First-principles data

When Si substituting for one Al atom at a depth of 2.3 Å in Al-terminated θ-CuAl2(001) is calculated with rev-vdW-DF2 (remark: this method missed its lab check on pure metals), the substitution energy of Si for Al relative to bulk Si and bulk Al is 0.51 eV and the ΔE_seg (this site minus the equivalent site at 4.7 Å depth) is 0.01 eV.

When Ni in place of one Si atom 3.5 Å below the Ni-terminated δ-Ni2Si(100) surface (axis convention b < a < c) is calculated with rev-vdW-DF2 (remark: this method missed its lab check on pure metals; the clean slab may be magnetic), the energy change on replacing one Si with Ni (solid Si and ferromagnetic solid Ni reservoirs) is 1.79 eV.

When Ru in place of one Al atom in the top plane of the Al/Sc-terminated Al3Sc(111) surface (Ru relaxes off the site) is calculated with rev-vdW-DF2 (remark: this method missed its lab check on pure metals), the substitution energy of Ru for Al relative to bulk Ru and bulk Al is 0.36 eV and the ΔE_seg (this site minus the equivalent site at 4.9 Å depth) is 0.44 eV.

When the Si-terminated CoSi2(111) surface with one Si atom at 6.1 Å depth replaced by Mo is calculated with rev-vdW-DF2 (remark: this method missed its lab check on pure metals; the thin clean slab is slightly more stable with its upper planes slid), the substitution energy of Mo for Si relative to bulk Mo and bulk Si is 0.52 eV.

We ran rev-vdW-DF2 on one gallium atom incorporated on the silicon sublattice of NiSi at 4.9 Å below the Ni/Si-terminated (111) face (axis convention b < a < c) (remark: this method missed its lab check on pure metals) and found that its Ga-on-Si defect formation energy E_f (chemical potentials: gas-phase GaH3 − 3/2 H2 for Ga, elemental solid for Si) is -1.24 eV.

When one bromine atom incorporated on the rhodium sublattice of RhAl at 2.3 Å below the Al/Rh-terminated (110) face is calculated with RPBE on rescaled rev-vdW-DF2 geometries (remark: the same calculation in rev-vdW-DF2 missed its lab check on pure metals; metastable, as the impurity lies over 1 eV lower away from the site), the Br-for-Rh substitutional energy with μ(Br) = E(HBr, gas) − ½E(H2, gas) and μ(Rh) = E(solid Rh) per atom is 5.37 eV and the ΔE_seg (this site minus the equivalent site at 4.3 Å depth) is -1.03 eV.

When N in place of one Si atom 2.8 Å below the Si/Ti-terminated C54-TiSi2(131) surface (axes a < b < c, N relaxes off the site) is calculated with r²SCAN+rVV10 on rescaled rev-vdW-DF2 geometries (remark: the same calculation in rev-vdW-DF2 missed its lab check on pure metals), the N-on-Si defect formation energy E_f (chemical potentials: gas-phase NH3 − 3/2 H2 for N, elemental solid for Si) is 2.30 eV and the ΔE_seg (this site minus the equivalent site at 4.6 Å depth) is -0.44 eV.

We ran RPBE on rescaled rev-vdW-DF2 geometries on F in place of one W atom 4.4 Å below the W(110) surface (F relaxes off the site) (remark: the same calculation in rev-vdW-DF2 missed its lab check on pure metals) and found that its F-for-W substitutional energy with μ(F) = E(HF, gas) − ½E(H2, gas) and μ(W) = E(solid W) per atom is 5.04 eV.